NaLiTiF6 (P-31c, trigonal) was studied in DFT (r2SCAN), where its formation energy equals -3.5 eV/atom.